{"formula": "Ir4KB4", "sg": "P42/n", "xc": "GGA-PBE", "theoretical density [g/cc]": 11.99, "energy relative to the most stable decomposition products [meV/atom]": -44, "cohesive energy [eV/atom]": 6.37, "DOS(E_F) [per eV per atom]": 0.36}
{"formula": "Ta2LaO6", "sg": "Fm-3m", "xc": "r²SCAN", "theoretical density [g/cc]": 7.95, "cohesive energy [eV/atom]": 7.34, "DOS(E_F) [per eV per atom]": 0.21}
{"formula": "K2NiPO5H", "sg": "P21/m", "xc": "r²SCAN", "theoretical density [g/cc]": 3.07, "cohesive energy [eV/atom]": 4.59}
{"formula": "bromine nitrate (NO3Br)", "sg": "P212121", "xc": "r2SCAN+rVV10", "theoretical density [g/cc]": 3.09, "energy relative to the most stable decomposition products [meV/atom]": 39, "cohesive energy [eV/atom]": 3.08}
{"formula": "Tl3K2I5", "sg": "C2/m", "xc": "r2SCAN+rVV10", "theoretical density [g/cc]": 4.71, "energy relative to the most stable decomposition products [meV/atom]": 64, "cohesive energy [eV/atom]": 2.66}
{"formula": "GaNaGeAs2", "sg": "P63mc", "xc": "r²SCAN", "theoretical density [g/cc]": 4.53, "cohesive energy [eV/atom]": 3.11}
{"formula": "PbTi3O7", "sg": "P21/m", "lab value": "density 5790 kg/m³ (monoclinic)", "xc": "r²SCAN", "theoretical density [g/cc]": 5.74, "energy relative to the most stable decomposition products [meV/atom]": -8, "cohesive energy [eV/atom]": 6.32}
{"formula": "Li2Si2O5", "sg": "Ccc2", "lab value": "density 2.454 g/cm³ (orthorhombic)", "xc": "GGA-PBE", "theoretical density [g/cc]": 2.37, "energy relative to the most stable decomposition products [meV/atom]": -3, "cohesive energy [eV/atom]": 5.73}
{"formula": "CuPb4O5", "sg": "C2/m", "xc": "r²SCAN", "theoretical density [g/cc]": 7.87, "energy relative to the most stable decomposition products [meV/atom]": 47, "cohesive energy [eV/atom]": 4.04}
{"formula": "NiCs3O2", "sg": "P42/mnm", "xc": "GGA-PBE", "theoretical density [g/cc]": 4.69, "energy relative to the most stable decomposition products [meV/atom]": 22, "cohesive energy [eV/atom]": 3.14, "DOS(E_F) [per eV per atom]": 1.44}
{"formula": "Ni2Lu4B3C4", "sg": "I4/mmm", "xc": "r²SCAN", "theoretical density [g/cc]": 9.49, "energy relative to the most stable decomposition products [meV/atom]": -8, "cohesive energy [eV/atom]": 6.47, "DOS(E_F) [per eV per atom]": 0.32}
{"formula": "NiAgKF6", "sg": "F-43m", "xc": "r2SCAN+U", "theoretical density [g/cc]": 4.06, "energy relative to the most stable decomposition products [meV/atom]": 57}
{"formula": "LuTlSe2", "sg": "R-3m", "xc": "vdW-DF-cx", "theoretical density [g/cc]": 8.24, "energy relative to the most stable decomposition products [meV/atom]": -71}
{"formula": "bromine monochloride (BrCl)", "sg": "C2/m", "xc": "r2SCAN+rVV10", "theoretical density [g/cc]": 2.89, "energy relative to the most stable decomposition products [meV/atom]": 112, "cohesive energy [eV/atom]": 1.42}
{"formula": "Mo3InTe3", "sg": "P63/m", "xc": "r2SCAN+rVV10", "theoretical density [g/cc]": 7.35, "cohesive energy [eV/atom]": 4.30}
{"formula": "MoFeLiO4", "sg": "Imma", "xc": "r2SCAN+U", "theoretical density [g/cc]": 4.89, "energy relative to the most stable decomposition products [meV/atom]": 54}
{"formula": "HfRbCl3", "sg": "P63/mmc", "xc": "r²SCAN", "theoretical density [g/cc]": 4.55, "energy relative to the most stable decomposition products [meV/atom]": 279, "cohesive energy [eV/atom]": 3.99, "DOS(E_F) [per eV per atom]": 0.19}
{"formula": "TcVBr6", "sg": "P42/m", "xc": "r2SCAN+U+rVV10", "theoretical density [g/cc]": 4.37, "energy relative to the most stable decomposition products [meV/atom]": -4}
{"formula": "RuTcTi2", "sg": "Fm-3m", "xc": "r²SCAN", "theoretical density [g/cc]": 8.40, "cohesive energy [eV/atom]": 6.18, "DOS(E_F) [per eV per atom]": 0.664}
{"formula": "Ru2ThB2", "sg": "Fddd", "xc": "r²SCAN", "theoretical density [g/cc]": 10.19, "energy relative to the most stable decomposition products [meV/atom]": -58, "cohesive energy [eV/atom]": 6.82, "DOS(E_F) [per eV per atom]": 0.28}
{"formula": "Mn3Nb6O11", "sg": "P-3m1", "xc": "r2SCAN+U", "theoretical density [g/cc]": 6.08, "energy relative to the most stable decomposition products [meV/atom]": -45}
{"formula": "Mn2NaAsSe", "sg": "P3m1", "xc": "r²SCAN", "theoretical density [g/cc]": 4.31, "cohesive energy [eV/atom]": 3.38}
{"formula": "MnH3P2O8", "sg": "P-1", "xc": "r2SCAN+U+rVV10", "theoretical density [g/cc]": 2.64}
{"formula": "ReVF6", "sg": "R-3", "xc": "GGA-PBE", "theoretical density [g/cc]": 4.83, "energy relative to the most stable decomposition products [meV/atom]": 153, "cohesive energy [eV/atom]": 4.77}